Computed values

compound	system	method	remark	result
low-density amorphous InGaZnO4 (5.24 g/cm³)	O atom (bonded to 2 Ga and 1 Zn; 3.89 Å from the defect) at interstitial H (charge +1; as a hydroxyl; nearest metals In at 2.8 Å, Zn at 2.9 Å, In at 3.0 Å, Zn at 3.0 Å and In at 3.1 Å)	DFT-r2SCAN	such values missed their lab check; a learned potential made the glass; includes a lasting rearrangement of the glass	¹⁷O quadrupole coupling C_Q (eQV_zz/h) -6.05 MHz; EFG asymmetry parameter η 0.68
amorphous In-Ga-Zn-O (In:Ga:Zn = 1:3:2)	O atom (neighbours Ga at 1.80 Å (which has 4 O), Ga at 1.83 Å (4 O), Ga at 2.34 Å (5 O); 2.99 Å from the defect) at an O vacancy (charge +2; the missing O was bonded to 1 Ga and 2 Zn; nearest metals Zn at 2.4 Å, Zn at 2.6 Å, Ga at 2.8 Å, Ga at 3.4 Å and Ga at 3.4 Å)	LAK on r2SCAN geometries	such values missed their lab check; a learned potential made the glass; the sign means little, as η is near 1	¹⁷O quadrupole coupling C_Q (eQV_zz/h) -5.14 MHz; EFG asymmetry parameter η 0.97
amorphous In-Ga-Zn-O (In:Ga:Zn = 2:1:3)	O atom (bonded to 3 In and 1 Zn at 2.07 to 2.37 Å), quenched, defect-free, sample ID 2	LAK on r2SCAN geometries	such values missed their lab check; a learned potential made the glass	¹⁷O quadrupole coupling C_Q (eQV_zz/h) 2.61 MHz
amorphous In-Ga-Zn-O (In:Ga:Zn = 3:2:1)	O atom (bonded to 3 In and 1 Zn; 2.48 Å from the defect) at interstitial H (charge -1; as H on metal; nearest metals Ga at 1.8 Å, In at 2.0 Å, Zn at 2.4 Å, In at 2.5 Å and Ga at 2.8 Å)	DFT-r2SCAN	such values missed their lab check; a learned potential made the glass; usually not the lowest form at this charge; includes a lasting rearrangement of the glass	¹⁷O quadrupole coupling C_Q (eQV_zz/h) -2.28 MHz; EFG asymmetry parameter η 0.06
amorphous In-Ga-Zn-O (In:Ga:Zn = 3:1:2)	O atom (bonded to 4 In at 2.12 to 2.26 Å), quenched, defect-free, sample ID 7	LAK on r2SCAN geometries	such values missed their lab check; a learned potential made the glass	¹⁷O quadrupole coupling C_Q (eQV_zz/h) -1.33 MHz
amorphous In-Ga-Zn-O (In:Ga:Zn = 1:1:2)	O atom (bonded to 1 In and 2 Zn; 3.52 Å from the defect) at interstitial H (charge -1; as a hydroxyl; nearest metals Zn at 2.3 Å, Zn at 2.5 Å, Zn at 2.6 Å, In at 2.9 Å and Zn at 2.9 Å)	LAK on r2SCAN geometries	such values missed their lab check; a learned potential made the glass; it may ionize in a larger cell; metals trap two of the electrons, and in HSE06 such forms are almost never as stable as charge +1; includes a lasting rearrangement of the glass	¹⁷O quadrupole coupling C_Q (eQV_zz/h) 3.46 MHz
amorphous In-Ga oxide (In:Ga = 2:1)	O atom (bonded to 2 In and 1 Ga at 1.81 to 2.12 Å), defect-free, quenched sample 1	LAK on r2SCAN geometries	such values missed their lab check; a learned potential made the glass	¹⁷O quadrupole coupling C_Q (eQV_zz/h) 4.91 MHz
amorphous In-Zn oxide (In:Zn = 1:1)	O atom (bonded to 3 In and 1 Zn; 3.02 Å from the defect) at interstitial H (charge -1; as a hydroxyl; nearest metals In at 2.6 Å, In at 2.7 Å, In at 2.7 Å, Zn at 2.9 Å and Zn at 3.1 Å)	HSE06 on r2SCAN geometries	such values missed their lab check; a learned potential made the glass; metals trap two of the electrons, and in HSE06 such forms are almost never as stable as charge +1; includes a lasting rearrangement of the glass	¹⁷O quadrupole coupling C_Q (eQV_zz/h) -2.03 MHz
amorphous In-Ga-Zn-O (In:Ga:Zn = 1:2:1)	O atom (bonded to 2 In and 1 Ga at 1.85 to 2.26 Å), quenched, defect-free, sample ID 2	LAK on r2SCAN geometries	such values missed their lab check; a learned potential made the glass	¹⁷O quadrupole coupling C_Q (eQV_zz/h) 3.30 MHz
amorphous In-Zn oxide (In:Zn = 5:1)	O atom (bonded to 4 In; 3.28 Å from the defect) at an O vacancy (charge 0; the missing O was bonded to 1 In and 2 Zn; nearest metals In at 1.7 Å, Zn at 1.7 Å, Zn at 2.6 Å, In at 3.5 Å and In at 3.6 Å)	DFT-r2SCAN	such values missed their lab check; a learned potential made the glass	¹⁷O quadrupole coupling C_Q (eQV_zz/h) -2.34 MHz; EFG asymmetry parameter η 0.70
amorphous Ga-Zn oxide (Ga:Zn = 5:1)	O atom (bonded to 2 Ga and 1 Zn; 2.64 Å from the defect) at interstitial H (charge -1; as H on metal; nearest metals Zn at 1.7 Å, Ga at 1.7 Å, Zn at 3.1 Å, Ga at 3.2 Å and Zn at 3.2 Å)	DFT-r2SCAN	such values missed their lab check; a learned potential made the glass; usually not the lowest form at this charge; includes a lasting rearrangement of the glass	¹⁷O quadrupole coupling C_Q (eQV_zz/h) 6.03 MHz; EFG asymmetry parameter η 0.67
amorphous In-Zn mixed oxide with a molar In-to-Zn ratio of 1:3	O atom (bonded to 1 In and 3 Zn; 2.91 Å from the defect) at interstitial H (charge -1; as H on metal; nearest metals Zn at 1.7 Å, Zn at 1.7 Å, Zn at 2.6 Å, Zn at 2.6 Å and Zn at 2.7 Å)	DFT-r2SCAN	such values missed their lab check; a learned potential made the glass; usually not the lowest form at this charge	¹⁷O quadrupole coupling C_Q (eQV_zz/h) -2.92 MHz; EFG asymmetry parameter η 0.25
amorphous Ga-Zn oxide (Ga:Zn = 1:5)	O atom (bonded to 4 Zn; to 3 Zn without the defect; 2.80 Å from the defect) at interstitial H (charge -1; as H on metal; nearest metals Zn at 1.6 Å, Zn at 1.7 Å, Zn at 3.2 Å, Zn at 3.2 Å and Zn at 3.2 Å)	HSE06 on r2SCAN geometries	such values missed their lab check; a learned potential made the glass; usually not the lowest form at this charge	¹⁷O quadrupole coupling C_Q (eQV_zz/h) 4.08 MHz
amorphous In-Ga-Zn-O (In:Ga:Zn = 2:1:2)	O atom (bonded to 3 In; 3.23 Å from the defect) at an O vacancy holding one H (charge -1; as H on metal; the missing O was bonded to 2 In, 1 Ga and 1 Zn; nearest metals Zn at 1.9 Å, In at 2.0 Å, In at 2.5 Å, Ga at 2.6 Å and Zn at 3.2 Å)	DFT-r2SCAN	such values missed their lab check; a learned potential made the glass; metals trap two of the electrons, and in HSE06 such forms are almost never as stable as charge +1	¹⁷O quadrupole coupling C_Q (eQV_zz/h) 5.17 MHz; EFG asymmetry parameter η 0.19
amorphous In-Ga-Zn-O (In:Ga:Zn = 1:1:4)	O atom (neighbours Ga at 1.82 Å (which has 4 O), Zn at 1.98 Å (4 O), Zn at 1.99 Å (4 O); 2.93 Å from the defect) at an O vacancy holding one H (charge -1; as H on metal; the missing O was bonded to 1 In, 1 Ga and 2 Zn; nearest metals Zn at 1.6 Å, In at 1.6 Å, Zn at 2.1 Å, Zn at 2.4 Å and Ga at 2.9 Å)	LAK on r2SCAN geometries	such values missed their lab check; a learned potential made the glass; it may ionize in a larger cell; metals trap two of the electrons, and in HSE06 such forms are almost never as stable as charge +1; the sign means little, as η is near 1	¹⁷O quadrupole coupling C_Q (eQV_zz/h) -3.37 MHz; EFG asymmetry parameter η 0.94
amorphous In-Ga-Zn-O (In:Ga:Zn = 5:1:6)	O atom (bonded to 2 In and 2 Zn at 2.05 to 2.26 Å), quenched, defect-free, sample ID 3	r2SCAN with semicore states	such values missed their lab check; a learned potential made the glass	¹⁷O quadrupole coupling C_Q (eQV_zz/h) -3.52 MHz